First-principles data

[r2SCAN+rVV10] orthorhombic Cd2Ga3P3Se2 (space group Cmc2_1), spin polarisation off: volume per atom = 23 A^3/atom
[r2SCAN+U] monoclinic Fe2MoO4 (molybdenum ferrite) (space group C2/m): volume per atom = 11 A^3/atom